Computed values

| Compound | Case | Theory | Remark | Result |
|---|---|---|---|---|
| Nb_2 on clean rutile TiO2(110) | minimum-energy surface-parallel geometry | r2SCAN+rVV10 | its magnetic state differs between methods; depends on the slab's thickness | shortest Nb-Nb internuclear distance in the cluster 2.80 Å; shortest bond length to surface O 2.01 Å; net Bader charge of the cluster 2.10 e; net spin magnetization of the cluster by Hirshfeld partitioning 3.4 μB; cluster–substrate binding energy excluding the relaxation of the detached cluster (positive = bound) 8.36 eV |
| Nb_3 on bare β-Mo2N-type tetragonal W2N(001) | minimum-energy surface-parallel geometry | PBEsol | the surface is metastable, as it has a lower form | shortest Nb-Nb internuclear distance in the cluster 2.67 Å; shortest bond length to surface N 2.01 Å; net Bader charge of the cluster 1.05 e; net spin magnetization of the cluster by Hirshfeld partitioning 0.0 μB; cluster–substrate binding energy excluding the relaxation of the detached cluster (positive = bound) 14.49 eV |